DFT results

At the r²SCAN+rVV10 with HSE06 band edges level, Se on the Te site (Se_Te) in rhombohedral bismuth(III) telluride (R3̄m) (3a site, 6-fold coordinated by Bi, average neighbour distance 3.27 Å, at the chemical potentials giving the lowest formation energy, μ_Se = -0.82 eV and μ_Te = -0.45 eV referenced to the elements) (remark: the defect may not keep this charge in a larger cell; not checked against measurements) shows a formation energy with Fermi level at valence band top (charge -2) of 2.62 eV.
According to r²SCAN with HSE06 band edges, K on the Sc site (K_Sc) in bixbyite scandium(III) oxide (8a site, 6-fold coordinated by O, average neighbour distance 2.12 Å, at the chemical potentials giving the lowest formation energy, μ_K = -1.91 eV and μ_Sc = -8.01 eV referenced to the elements) (remark: not converged with the cell's size; not checked against measurements) has a formation energy with Fermi level at valence band top (charge -2) of 6.96 eV and a formation energy with Fermi level in mid gap of 1.26 eV.
At the r²SCAN with HSE06 band edges level, Au on Mg's site in MgZnO2 (Pmc21) (an ordered alloy, in the growth that favours it most, with chemical potentials relative to the elements of 0 eV for Au and -4.85 eV for Mg) (remark: the host itself is unstable; the chemical potentials are unsure; not checked against measurements) shows a formation energy with Fermi level at valence band top (charge +1) of 1.42 eV, a formation energy with Fermi level at valence band top (charge 0) of 2.70 eV, a formation energy with Fermi level at valence band top (charge -1) of 4.88 eV, a formation energy with Fermi level at valence band top (charge -2) of 9.71 eV and a formation energy with Fermi level in mid gap of 2.70 eV.
According to r²SCAN with HSE06 band edges, C on the Zn site (C_Zn) in cubic ordered Mg₀.₂₅Zn₀.₇₅Se (P4̄3m) (ordered alloy, at the chemical-potential limit that minimizes the defect formation energy, μ_C = 0 eV and μ_Zn = -1.67 eV referenced to the elements) (remark: an unsure finite-size correction; not checked against measurements) has a formation energy with Fermi level at valence band top (charge -4) of 15.32 eV.
According to r²SCAN with HSE06 band edges, Se on the P site (Se_P) in cubic ordered In₀.₂₅Al₀.₇₅P (P4̄3m) (ordered alloy, at the chemical-potential limit that minimizes the defect formation energy, μ_Se = -0.83 eV and μ_P = -0.22 eV referenced to the elements) (remark: not checked against measurements) has a formation energy with Fermi level at valence band top (charge +1) of -0.94 eV and a formation energy with Fermi level in mid gap of 0.26 eV.
At the r²SCAN with HSE06 band edges + a hydrogenic model with r²SCAN's band mass level, Be on Ga's site in luzonite Ga3AlAs4 (P-43m) (an ordered alloy, in the growth that favours it most, with chemical potentials relative to the elements of -0.1 eV for Be and -0.6 eV for Ga) (remark: not checked against measurements) shows a formation energy with Fermi level at valence band top (charge 0) of 0.62 eV.
At the HSE06 level, Se on the F site (Se_F) in rhombohedral aluminum trifluoride (chemical potentials referenced to the elemental phases) (remark: an unsure finite-size correction; not checked against measurements) shows a formation energy with Fermi level at valence band top (charge +5) of -4.75 eV.
At the r²SCAN+rVV10 with HSE06 band edges level, Y on the Ga site (Y_Ga) in tetragonal ordered Ga₀.₅Al₀.₅Sb (P4̄m2) (ordered alloy, at the chemical-potential limit that minimizes the defect formation energy, μ_Y = -2.4 eV and μ_Ga = 0 eV referenced to the elements) (remark: the defect may not keep this charge in a larger cell; not checked against measurements) shows a formation energy with Fermi level at valence band top (charge +1) of 2.56 eV and a formation energy with Fermi level at valence band top (charge -1) of 3.92 eV.
At the HSE06 level, interstitial Si (Siᵢ) in magnesium aluminum oxide spinel (Fd3̄m) (chemical potentials referenced to the elemental phases) (remark: a lower state may be missing; not checked against measurements) shows a formation energy with Fermi level at valence band top (charge +2) of -1.08 eV, a formation energy with Fermi level at valence band top (charge 0) of 9.61 eV, a formation energy with Fermi level at valence band top (charge -1) of 15.54 eV and a formation energy with Fermi level at valence band top (charge -2) of 21.81 eV.
At the HSE06 level, Re on the Al site (Re_Al) in YAG (yttrium aluminum garnet) (site 16a, first shell 6 × O at 1.92 Å on average, μ_i = μ_i(elemental)) (remark: a hybrid suits this metal reservoir poorly; not checked against measurements) shows a formation energy with Fermi level at valence band top (charge 0) of 6.88 eV, a formation energy with Fermi level at valence band top (charge -1) of 12.51 eV and a formation energy with Fermi level at valence band top (charge -2) of 18.20 eV.
According to r²SCAN with HSE06 band edges, interstitial Co in PbZrO3 (Pbam) (in the growth that favours it most, with chemical potentials relative to the elements of 0 eV for Co) (remark: a lower state may be missing; not converged with the cell's size; not checked against measurements) has a formation energy with Fermi level at valence band top (charge -2) of 9.53 eV.
At the r²SCAN with HSE06 band edges level, Hf on the Mg site (Hf_Mg) in cubic ordered Mg₀.₁₂₅Zn₀.₈₇₅Se (F4̄3m) (ordered alloy, at the chemical-potential limit that minimizes the defect formation energy, μ_Hf = -1.25 eV and μ_Mg = -1.24 eV referenced to the elements) (remark: not checked against measurements) shows a formation energy with Fermi level at valence band top (charge +2) of -1.46 eV and a formation energy with Fermi level in mid gap of 1.04 eV.
At the HSE06 level, interstitial Si in InAlP2 (P-4m2) (with the pure elements as reservoirs) (remark: a lower state may be missing; the guest may have taken a host atom's site; not checked against measurements) shows a formation energy with Fermi level at valence band top (charge +4) of 1.05 eV.
At the r²SCAN+rVV10 with HSE06 band edges level, B on the Bi site (B_Bi) in rhombohedral bismuth triselenide (optimal growth conditions for doping, B at -0.44 eV and Bi at -1.04 eV on a chemical-potential scale where the pure elements are 0) (remark: not checked against measurements) shows a formation energy with Fermi level at valence band top (charge 0) of 1.03 eV, a formation energy with Fermi level at valence band top (charge -2) of 3.53 eV and a formation energy with Fermi level in mid gap of 1.03 eV.
At the r²SCAN with HSE06 band edges level, Br on the O site (Br_O) in alpha-quartz germanium oxide (P3₁21) (optimal growth conditions for doping, Br at -1.08 eV and O at -2.64 eV on a chemical-potential scale where the pure elements are 0) (remark: not converged with the cell's size; an unsure finite-size correction; not checked against measurements) shows a formation energy with Fermi level at valence band top (charge +3) of -3.11 eV.
According to r²SCAN with HSE06 band edges, Re on Sr's site in cubic SrTiO3 (Pm-3m) (in the growth that favours it most, with chemical potentials relative to the elements of 0 eV for Re and -4.79 eV for Sr) (remark: not checked against measurements) has a formation energy with Fermi level at valence band top (charge +4) of -7.24 eV, a formation energy with Fermi level at valence band top (charge +3) of -4.94 eV, a formation energy with Fermi level at valence band top (charge +2) of -2.46 eV, a formation energy with Fermi level at valence band top (charge +1) of 0.41 eV and a formation energy with Fermi level in mid gap of -0.58 eV.
At the r²SCAN with HSE06 band edges level, Sr on the Hf site (Sr_Hf) in zircon-type hafnium orthosilicate (optimal growth conditions for doping, Sr at -6.17 eV and Hf at -9.45 eV on a chemical-potential scale where the pure elements are 0) (remark: not checked against measurements) shows a formation energy with Fermi level at valence band top (charge 0) of 6.74 eV, a formation energy with Fermi level at valence band top (charge -2) of 8.19 eV and a formation energy with Fermi level in mid gap of 0.94 eV.
At the r²SCAN with HSE06 band edges level, Ir on the Nb site (Ir_Nb) in ferroelectric LN (optimal growth conditions for doping, Ir at -0.66 eV and Nb at -7.72 eV on a chemical-potential scale where the pure elements are 0) (remark: not checked against measurements) shows a formation energy with Fermi level at valence band top (charge -2) of 7.11 eV and a formation energy with Fermi level in mid gap of 1.29 eV.
At the HSE06 level, Ir on the Te site (Ir_Te) in alpha-tellurium dioxide (chemical potentials referenced to the elemental phases) (remark: a hybrid suits this metal reservoir poorly; not checked against measurements) shows a formation energy with Fermi level at valence band top (charge -2) of 7.48 eV and a formation energy with Fermi level at valence band top (charge -3) of 10.20 eV.
According to r²SCAN+rVV10 with HSE06 band edges, Na on the Ge site (Na_Ge) in triclinic ordered GeSe₀.₂₅S₀.₇₅ (P1̄) (ordered alloy, 2i site, 3 S neighbors at 2.44 Å on average, most favorable growth conditions for the defect, Δμ_Na = -2.17 eV, Δμ_Ge = 0 eV relative to the elements) (remark: not checked against measurements) has a formation energy with Fermi level at valence band top (charge -1) of 1.03 eV and a formation energy with Fermi level in mid gap of 0.22 eV.
According to r²SCAN with HSE06 band edges, interstitial Si (Siᵢ) in ferroelectric orthorhombic zirconium oxide (growth conditions chosen to minimise the dopant's formation energy, Si chemical potential -0.07 eV referenced to the element) (remark: a lower state may be missing; the guest may have taken a host atom's site; not checked against measurements) has a formation energy with Fermi level at valence band top (charge -4) of 25.05 eV.
At the r²SCAN+rVV10 with HSE06 band edges level, B on Te's site in ZnTe (F-43m) (in the growth that favours it most, with chemical potentials relative to the elements of 0 eV for B and -1.07 eV for Te) (remark: not checked against measurements) shows a formation energy with Fermi level at valence band top (charge +1) of 4.18 eV and a formation energy with Fermi level at valence band top (charge 0) of 4.22 eV.
At the HSE06 level, Sr on the Ga site (Sr_Ga) in rhombohedral indium gallium zinc oxide (R3m) (chemical potentials referenced to the elemental phases) (remark: not checked against measurements) shows a formation energy with Fermi level at valence band top (charge +1) of 1.66 eV.
According to r²SCAN with HSE06 band edges, interstitial N (Nᵢ) in cubic ordered Ga₀.₈₇₅Al₀.₁₂₅As (F4̄3m) (ordered alloy, at the chemical-potential limit that minimizes the defect formation energy, μ_N = -2.01 eV referenced to the element) (remark: a lower state may be missing; not checked against measurements) has a formation energy with Fermi level at valence band top (charge +1) of 4.28 eV, a formation energy with Fermi level at valence band top (charge 0) of 4.30 eV, a formation energy with Fermi level at valence band top (charge -1) of 5.07 eV, a formation energy with Fermi level at valence band top (charge -3) of 8.64 eV and a formation energy with Fermi level in mid gap of 4.30 eV.